First-principles data

compound & symmetry & case & theory & remark & result \\
\hline
TiSi2O6 & C222 & under biaxial strain of -3% in the (001) plane, other dimensions fixed & r2SCAN0 & - & calculated band gap 7.25 eV \\
Ba2MnSeO6 & R-3m & - & PBE+U & - & largest spin moment on one atom 4.500 μB \\
Ca6Bi3Br2Cl & P31m & - & PBEsol & - & calculated band gap 1.02 eV \\
NaLaSn2O6 & P4/mmm & - & r2SCAN & doubtful & hole mass (harmonic mean over directions) 2.163 m_e \\
CsCo2NbO6 & Pmn21 & - & r2SCAN & - & calculated gap between filled and empty bands at the mesh's k-points, which can be wider than the band gap (0 if under 0.1 eV) 1.43 eV \\
CoNi3Si8 & Pmmm & (001) in-plane biaxial strain of -1.5% & PET-OMat-S (machine-learned potential) & - & energy relative to the unstrained cell 4.082 meV/atom; mean in-plane stress, positive in tension -3.433 GPa \\
HfZrTa3NbC6 & Cm & uniaxial strain ∥ [001]: +2.25%, transverse dimensions constant & r2SCAN & - & mean distance to the nearest neighbour 2.236 Å; shortest distance from Nb to its first shell of neighbours 2.231 Å; longest distance from Nb to its first shell of neighbours 2.326 Å \\
YAlO3 & R32 & -3% [0001] uniaxial strain & PBEsol & - & calculated band gap 3.90 eV \\
ZrTiS2Se2 & Pm & (100) in-plane biaxial strain of -1.2% & PBE+D3(BJ) & - & lattice constant a 5.816 Å; lattice constant b 3.513 Å; lattice constant c 6.086 Å; density 4.822 g/cm³; mean distance to the nearest neighbour 2.486 Å; shortest distance from Se to its first shell of neighbours 2.566 Å \\
Hf2CN & Cm & - & LDA & doubtful: it includes the strain energy of another functional's geometry & energy of formation -1.65 eV per atom \\
PbSnSTe & Pmmn & - & r2SCAN & without LO-TO splitting & top optical phonon 168 cm⁻¹ \\
ZrTa2Mo3C6 & P2/m & +2.4% biaxial strain in the (001) plane, other dimensions held & PBEsol & - & density of states within about 0.4 eV of the Fermi level 0.441 states/eV per atom; energy relative to the unstrained cell 27.43 meV/atom; mean in-plane stress, positive in tension 16.00 GPa \\
LaBiAl2O6 & P4/nbm & - & WC & doubtful: it includes the strain energy of another functional's geometry & energy relative to the I-42m order 4.052 meV/atom \\
Pb2ZrTiO6 & R3m & - & PBE & - & energy of formation -2.53 eV per atom \\
PbSnBi2 & R3m & at 2 GPa & r2SCAN & - & density of states within about 0.2 eV of the Fermi level 0.479 states/eV per atom; mean Fermi velocity 10.77 10⁵ m/s \\
GeSi2N4 & Pm & - & SevenNet-0 (machine-learned potential) & - & energy of formation -0.80 eV per atom \\